{"formula": "orthorhombic Pb2ReO4F3", "sg": "Pmn21, orthorhombic", "xc": "r2SCAN+rVV10", "magnetic moment per atom [μB per atom]": 0.00}
{"formula": "rhombohedral thallium lutetium gold selenide TlLu2AuSe4", "sg": "R-3m, rhombohedral", "xc": "r2SCAN+rVV10", "magnetic moment per atom [μB per atom]": 0.00}
{"formula": "tetragonal strontium cobalt hydride Sr2CoH5", "sg": "I4mm, tetragonal", "xc": "PBE", "magnetic moment per atom [μB per atom]": 0.00}
{"formula": "orthorhombic barium bismuth fluoride BaBi2F8", "sg": "Imm2, orthorhombic", "xc": "PBE", "magnetic moment per atom [μB per atom]": 0.00}
{"formula": "PbFCl-type SrBrF", "xc": "r2SCAN", "magnetic moment per atom [μB per atom]": 0.00}
{"formula": "tetragonal intermetallic Sc2TiPdPt4", "sg": "P4/mmm, tetragonal", "xc": "PBE", "magnetic moment per atom [μB per atom]": 0.00}
{"formula": "Lu6Ni9Zn14", "sg": "Fm-3m", "xc": "r2SCAN", "magnetic moment per atom [μB per atom]": 0.00}
{"formula": "CsFe(SO4)2", "sg": "P-3", "xc": "r2SCANh", "magnetic moment per atom [μB per atom]": 0.00}
{"formula": "rhombohedral intermetallic Rb2Pt3Au2", "sg": "R-3m, rhombohedral", "xc": "r2SCAN", "magnetic moment per atom [μB per atom]": 0.00}
{"formula": "monoclinic InSb2S4Cl", "sg": "C2/m, monoclinic", "xc": "PBE", "magnetic moment per atom [μB per atom]": 0.00}
{"formula": "Ni4CuAl3", "sg": "R-3m", "xc": "r2SCAN", "magnetic moment per atom [μB per atom]": 0.00}
{"formula": "tetragonal potassium palladium fluoride K3Pd2F12", "sg": "P-4m2, tetragonal", "xc": "r2SCAN", "magnetic moment per atom [μB per atom]": 0.06}